Simulation summary

At the r²SCAN level, Sb at the Zn position in ordered Mg0.25Zn0.75Se [P-43m] (atomically ordered alloy) shows a shortest Sb–Zn separation, defect charge -1 of 2.64 angstrom and a Sb displacement from the ideal lattice site, charge state -1 of 0.80 angstrom.

At the HSE06-D3(BJ)//r2SCAN+rVV10 level, the reaction O-AlCl(OH)* + H2O → O-Al(OH)2* + HCl (co-reactant's ligand exchange; following O-H* + AlCl3 → O-AlCl2* + HCl and then O-AlCl2* + H2O → O-AlCl(OH)* + HCl; the grafted Al is bonded to one O and one OH of the surface) on hydroxylated α-cristobalite SiO2(101) (single silanols, 4.9 OH/nm²) (1.63 nm² supercell) (remark: r2SCAN+rVV10 missed its lab check on barriers; a higher saddle may lie on the way) shows an Ea (from the adsorbed state) of 0.97 eV, a transition-state energy relative to the separated reactants of 0.04 eV, a reverse barrier from an intermediate of 0.63 eV and an effective barrier with desorption included (largest climb from any state to a later one along the reaction path) of 1.35 eV.

According to HSE06-D3//r2SCAN+rVV10, adsorbed RuO4 on clean GaN(10-10) (molecular adsorption, coverage 1.01 nm⁻²) (remark: not checked against measurements; the gap nearly closes, so it's sensitive to the cell and method; at best metastable, as a reacted form is lower in r2SCAN+rVV10) has an E_ads (negative for stable adsorption) of -2.13 eV.

At the harmonic transition-state theory on r2SCAN+rVV10//rev-vdW-DF2 level, AlH2I* → AlHI* + H* on Al/Cu-terminated η2-CuAl(001) (axes b < c < a) (remark: the same calculation in rev-vdW-DF2 missed its lab check on barriers; a lower path, on which other bonds change too, may exist; the barrier may be too low, as DFT didn't follow the whole path) shows a log10(kf/s⁻¹) at 200 °C of 5.2, a log10(kf/s⁻¹) at 300 °C of 6.6, a log10(kf/s⁻¹) at 400 °C of 7.6, a common logarithm of the rate constant of the back reaction in s⁻¹ per site, at 300 °C and unit coverages of 8.0 and a log10 of the reaction probability per gas-surface collision at 300 °C of 0.0.

At the r²SCAN level, an extra Rh atom in amorphous Zr2Al2O7 (Fermi level at mid-gap) (remark: not checked against measurements; a learned potential made the glass) shows a ground-state charge state of 1 e.

According to ωB97X-D3(BJ), gaseous CoCp(NCMe) (name: (acetonitrile)(cyclopentadienyl)cobalt) (remark: a ground state's spin is unsure) has a Hirshfeld charge q(Co) of 0.18 e, a Hirshfeld charge of the cyclopentadienyl ligand of -0.17 e, a Hirshfeld charge of coordinated acetonitrile of -0.01 e, a Hirshfeld spin population on the Co atom of 1.90, a Hirshfeld spin on Cp of 0.14 and a Hirshfeld spin (nα − nβ) on the MeCN ligand of -0.04.

According to rev-vdW-DF2, the Langmuir–Hinshelwood step MoO2Cl2* + H* → MoO2Cl* + HCl* on H-precovered (14.8 H per nm²), Si-terminated Mo3Si(110) (surface cell area 1.35 nm²) (remark: this method missed its lab check on clean surfaces' barriers; the layer rearranges into a higher form than its reference, and a lower one may exist; an adsorbed state may be short-lived) has a ΔE‡ from the separately adsorbed reactants of 1.03 eV.

According to a mean-field microkinetic model on r2SCAN+rVV10//rev-vdW-DF2 (worse than guessing on published processes), thermal ALD of TiAl on Al-terminated γ-TiAl(110) from Ti(CH3CH(CH3)O)4, then Al(CH3CH(CH2)CH3)3 (doses: 10 Pa for 2 s then 100 Pa for 10 s, with 5 s purges) (remark: this model missed its lab check; the model has no sink for the precursor's carbon, so any that stays limits growth; saturation is unsure, as dense layers rebuild the surface; the slab's lower magnetic state isn't used; no growth of TiAl, with solid TiC favoured; that may be false, as this functional puts deposition too far uphill; the co-reactant alone keeps depositing its own metal) has a net per-cycle Al growth at 200 °C of 0.080 atoms/nm² and a net per-cycle Ti growth at 200 °C of 0.079 atoms/nm².

According to rev-vdW-DF2, the band of the antisymmetric C-H stretch of CH3 bonded to N (the highest in wavenumber of 3 such; 3 modes per cell) at the reacting site after the step Si-H* + Hf(NMe2)4 → Si-Hf(NMe2)3* + HNMe2 on 4H-SiC(0001), with one H on each top Si atom (1.0 nm² cell) (remark: not checked against measurements; the product may have lower forms) has a surface-normal component of the infrared intensity per cell of 0.1 km/mol.

According to r²SCAN, the Mo-vacancy pair (Mo(W)–V(S)) in tungstenite (tungsten disulfide) [P63/mmc] (2H structure, lattice parameters fixed at measured values, net charge 0) (remark: such values missed their lab check, which had only other elements) has a W 4f binding-energy shift from the defect-free crystal in the initial-state approximation (average of 2 atoms 2.5 Å from the defect center) of 0.00 eV, a S 2p binding-energy shift from the defect-free crystal in the initial-state approximation (average of 2 atoms 2.5 Å from the defect center) of -0.02 eV, an initial-state S 2p BE shift vs. pristine bulk (one atom, 2.6 Å from defect center) of -0.12 eV, a S 2p binding-energy shift from the defect-free crystal in the initial-state approximation (average of 2 atoms 3.3 Å from the defect center) of 0.02 eV, a W 4f binding-energy shift from the defect-free crystal in the initial-state approximation (average of 2 atoms 3.4 Å from the defect center) of 0.04 eV and a S 2p binding-energy shift from the defect-free crystal in the initial-state approximation (average of 2 atoms 3.4 Å from the defect center) of 0.07 eV.

At the HSE06 level, Rh on Al's site in CuAu-ordered GaAlAs2 [P-4m2] (an ordered alloy, with the pure elements as reservoirs) (remark: a hybrid suits this metal reservoir poorly; not checked against measurements) shows a formation energy E_f of the defect with charge -2 for a Fermi level at the top of the valence band of 4.75 eV.

According to rev-vdW-DF2, N2H4(ads) → NH2NH(ads) + H(ads) on Ru(0001) at a CH2CHCH2 precoverage of 2.9 nm⁻² (surface cell area 1.02 nm²) (remark: not checked against measurements) has an energy of reaction with all species adsorbed separately of -0.86 eV.

At the collision-limit rate theory on r2SCAN-D4//ωB97X-D3(BJ) level, the protolytic elimination of HBr from TiHBr3 + H2 to form TiH2Br2 in the gas phase (remark: the same calculation in ωB97M-V missed its lab check on rates; no saddle was found, and the real rate may be far lower) shows an upper-bound log₁₀[k∞(100 °C)/(cm³ molec⁻¹ s⁻¹)] of -35.9, an upper-bound log₁₀[k∞(200 °C)/(cm³ molec⁻¹ s⁻¹)] of -29.9, an upper-bound log₁₀[k∞(300 °C)/(cm³ molec⁻¹ s⁻¹)] of -25.9 and an upper-bound log₁₀[k∞(400 °C)/(cm³ molec⁻¹ s⁻¹)] of -23.2.

At the harmonic transition-state theory on r2SCAN+rVV10//rev-vdW-DF2 level, the reaction Ni(EtCp)* → Ni(cyclo[C(CHCH3)CHCHCHCH])* + H* on Al-terminated Ni2Al3(10-11) (remark: the same calculation in rev-vdW-DF2 missed its lab check on barriers) shows a log10(kf/s⁻¹) at 200 °C of 1.4, a log10(kf/s⁻¹) at 300 °C of 3.4, a log10(kf/s⁻¹) at 400 °C of 4.9 and a common logarithm of the rate constant of the back reaction in s⁻¹ per site, at 300 °C and unit coverages of 1.4.

At the HISS level, F on O's site in amorphous InGaZnO4 (at an O site originally bonded to Ga at 1.89 Å, Ga at 1.89 Å, In at 2.20 Å) (remark: a learned potential made the glass; not checked against measurements; one site in one model; one of its charges may have a lower form; includes a lasting rearrangement of the glass) shows a (+/-) CTL below the CBM of -0.43 eV.

At the r2SCAN with a full core hole level, an O atom (neighbours Zn at 1.89 Å (which has 4 O), Zn at 1.98 Å (4 O), In at 2.04 Å (5 O)) in In-Ga-Zn oxide (amorphous, 1:3:2 metal atomic ratio) (pristine structure from quench run 8, 1 eV line broadening, absolute energy scale set by the measured peak of ZnO) (remark: not checked against measurements; a learned potential made the glass) shows a peak absorption cross section at the oxygen K edge (1st peak out of 3) of 0.85 Mb, a peak absorption cross section at the oxygen K edge (2nd peak out of 3) of 0.69 Mb and an O K-edge XANES peak cross-section (peak 3 of 3) of 0.80 Mb.